DFT results

formula & symmetry & case & functional & remark & result \\
\hline
Np$_{3}$Sb$_{4}$Y & Pm-3m & - & HSE06 & - & density of states within about 0.4 eV of the Fermi energy 0.116 states/eV per atom; spin polarization near E$_{F}$ 46.28 %; largest single-site spin moment (m$_{max}$) 3.833 μB; mixing enthalpy with respect to Fm-3m NpSb and Fm-3m YSb -254.5 meV atom⁻¹ \\
AgInTe$_{2}$ (silver indium telluride) & Pna2$_{1}$ & (0 1 0) surface plane, film thickness 13.6 Å & HSE06 & - & electron affinity 4.0 eV \\
YAg6Al4 & P-6m2 & In substituting for Ag (11-fold site), 1 in 18 & r2SCAN & - & a 7.392 Å; length of lattice vector c 4.253 Å; ⟨d$_{NN}$⟩ (dopant site, 11-fold coordination) 2.945 Å; change in average atomic volume 1.169 % \\
As$_{2}$Ca & Pnma & Te at the As position (Te$_\text{As}$) (7-fold site), on 1 of 16 sublattice sites & r²SCAN-L & doubtful: it includes the strain energy of another functional's geometry & energy of substitution 0.5 eV \\
Bi$_{2}$La$_{8}$Sb$_{5}$Si & Ibam & dopants on nearby sites & MACE-MPA-0 (machine-learned potential) & - & energy of the pair relative to the two isolated defects -0.035 eV \\
Al$_{2}$C$_{2}$Ti$_{3}$W & P3m1 & Zr at the Ti position (Zr$_\text{Ti}$) (site 2 of 3), on 1 of 12 sublattice sites & r²SCAN+SOC & - & density of states within about 0.4 eV of the Fermi energy 0.374 states/eV per atom \\
scheelite-type SrMoO4 & I41/a & H substituting for O, 2.5% H & r²SCAN+D3(BJ)-ATM & - & total spin moment m$_{s}$ of the cell 1 μB \\
TiSe (titanium monoselenide) & Pnma & (1 1 0) surface plane, film thickness 7.5 Å & PBEsol & - & E$_{vac}$ − E$_{F}$ 3.9 eV \\
Mn2GeBr6 & C2/m & sheet, 1 layer & HISS & - & valence band maximum below the vacuum level 7.3 eV \\
AuBa$_{2}$N(11-20) slab & R-3m & film thickness 6.0 Å & HSE06 & - & theoretical bandgap 1.0 eV \\
Al$_{7}$InN$_{8}$ & Cm & neutral Al vacancy (V$_\text{Al}$) (site 2 of 5), 32-atom cell, μ$_{i}$ = μ$_{i}$(pure element) & PBEsol & doubtful & formation energy E$_{f}$ 9.1 eV \\
AlGa$_{2}$InSe$_{6}$(0 0 1) slab & C2/c & film thickness 9.8 Å & PBEsol & - & valence band maximum below the vacuum level 6.0 eV \\